Calculated properties

## (101) surface of α-cristobalite SiO<sub>2</sub> with 4.9 Q³ silanols/nm², band of the scissor of CH2 bonded to two C (mixed with the bend of CH bonded to two C and Ir; C-C stretch of CH bonded to two C and Ir; 5 modes per cell) at the reacting site after the step O-H* + Ir(EtCp)(cod) → O-Ir(cod)* + EtCpH (cod = 1,5-cyclooctadiene), simulation cell of 1.6 nm²
r2SCAN+rVV10 results
remark: such values missed their lab check in r2SCAN+rVV10; the product may have lower forms
intensity-weighted band centre (harmonic): 1473 cm^-1
harmonic wavenumber after deuteration (H → D): 1155 cm^-1

## Mo(110) (clean), band of the Al-C stretch of CH3 bonded to Al and Mo (mixed with the Mo-C stretch of CH3 bonded to Al and Mo; one mode per cell) at the reacting site after the step AlHMe2 → AlMe2* + H*, simulation cell of 1.1 nm²
rev-vdW-DF2 results
remark: such values missed their lab check in r2SCAN+rVV10; the product may have lower forms
harmonic frequency ω: 449 cm^-1

## aqueous Ti(OH)F<sub>2</sub>-OTi(OH)<sub>3</sub> + HF<sub>2</sub>⁻ reaction (Ti–O cleavage, TiO<sub>2</sub> cluster model), 3 added explicit waters, c(etchant) = 1 mol/L, via initial addition of the new group to the metal
r2SCAN-D4/SMD//B3LYP-D4 results
remark: this method missed its lab check; the change with temperature is unreliable; the metal has fewer neighbors than in many solids, so may react far more easily than its film; the metal may hold too few waters; ωB97M-V's barriers on metals are below measured ones; forms with a further bridge, which can be much lower, were left out
log10 of the per-bond transition state theory rate in s⁻¹ at 80 °C in 1 M etchant: 4.1

## the gas-phase oxygen transfer CoCl2 + N2O → CoOCl2 + N2
PBE0-D3(BJ)//ωB97X-D3(BJ) results
remark: the same calculation in ωB97M-V missed its lab check on activation energies; a far lower saddle may exist
transition-state enthalpy relative to the free reactants at 298 K for the quartet pathway: 150.0 kJ mol⁻¹

## monoclinic Ga<sub>2</sub>O<sub>3</sub>, Ga<sub>i</sub>-S<sub>O</sub> pair, charge +3, on the Ga site with 4 O at 1.84 to 1.87 Å and the O site with 3 Ga at 1.84 to 1.94 Å, atom: O with 4 Ga at 1.90 to 2.15 Å, 1.9 Å from the defect
PBEsol ΔSCF on r2SCAN geometries results
remark: such values missed their lab check
ΔE<sub>B</sub>(O 1s) relative to the same site in the perfect lattice: 1.75 eV
ΔE<sub>B</sub>(O 1s) relative to the perfect-crystal O site average: 1.53 eV

## HfO<sub>2</sub> [Pca2<sub>1</sub>], H<sub>i</sub>-Ta<sub>Hf</sub> pair, charge -1, C1 symmetry, local vibrational mode: the highest of 3, mainly a stretch of Ta-H
RPBE at r2SCAN's lattice results
harmonic frequency ω: 1648 cm^-1

## Ru(0001) (clean), band of the rock of CH3 bonded to N (mixed with the antisymmetric deformation of CH3 bonded to N; the highest in wavenumber of 4 such; 5 modes per cell) at the reacting site after the step Ta(NMe2)5 → Ta(NMe2)4* + NMe2*, simulation cell of 1.0 nm²
DFT (PBEsol) results
remark: such values missed their lab check in r2SCAN+rVV10; another conformer than in r2SCAN+rVV10; the product may have lower forms
intensity-weighted band centre (harmonic): 1203 cm^-1

## rutile TiO<sub>2</sub>, Rh<sub>Ti</sub> center, charge +1, spin 1, about Cs symmetry, nucleus: Ti with 6 O at 1.82 to 2.16 Å, 3.66 Å from the atom with the most spin, mean of 2 alike
r2SCAN on HSE06 geometries results
remark: not checked against measurements
C<sub>Q</sub>(⁴⁷Ti): -25.3 MHz

## amorphous multicomponent oxide with In, Ga and Zn cations in a mole ratio of 3:2:1, O atom (bonded to 1 In, 1 Ga and 1 Zn; 2.54 Å from the defect) at an O vacancy holding two H (charge 0; as two H on metals; the missing O was bonded to 2 In, 1 Ga and 1 Zn; nearest metals Zn at 1.7 Å, Ga at 2.0 Å, In at 2.8 Å, In at 2.8 Å and In at 3.2 Å)
DFT (r2SCAN) results
remark: not checked against measurements; a learned potential made the glass; includes a lasting rearrangement of the glass; with the core hole its sign may differ
initial-state O 1s binding energy relative to the average for oxygen in the defect-free film: 0.34 eV
change in the atom's initial-state O 1s binding energy on introducing the defect: 0.04 eV

## Pca2_1 Hf<sub>0.5</sub>Zr<sub>0.5</sub>O<sub>2</sub>(111) ferroelectric capacitor with Ir(111) electrodes under short-circuit boundary conditions, monodomain ordered-alloy ferroelectric 10 cation layers thick, fcc Ir constrained to its in-plane lattice, abrupt interfaces, polarization with respect to Fm-3m fluorite
r2SCAN+rVV10 results
remark: not checked against measurements
electrode ε<sub>2</sub> (lower principal value, matched to film, tensile +): -0.8 %
max. principal electrode strain for lattice matching to the film (tensile > 0): 1.8 %

## H<sub>3</sub>PO<sub>4</sub> etching of the Sn-O bond of the Sn(OH)<sub>3</sub>-OZn(OH)(H<sub>2</sub>O)<sub>2</sub> cluster (model of an In, Ga, Zn or Sn oxide, e.g. IGZO or ITO) in water, 3 added explicit waters, c(etchant) = 1 mol/L, via initial addition of the new group to the metal
ωB97M-V/C-PCM//B3LYP-D4 results
remark: this method missed its lab check; the change with temperature is unreliable; the metal has fewer neighbors than in many solids, so may react far more easily than its film; the metal may hold too few waters; ωB97M-V's barriers on metals are below measured ones; forms with a further bridge, which can be much lower, were left out
log10 of the per-bond transition state theory rate in s⁻¹ at 80 °C in 1 M etchant: 5.8
log10 of the per-bond transition state theory rate in s⁻¹ at 160 °C in 1 M etchant: 7.1

## the gas-phase protolysis Nb(CH3)3Cl2 + HI → Nb(CH3)3ClI + HCl
r2SCAN-D4//ωB97X-D3(BJ) results
remark: the same calculation in ωB97M-V missed its lab check on activation energies
enthalpy of activation at 298 K (singlet pathway, from separated reactants): 44.5 kJ mol⁻¹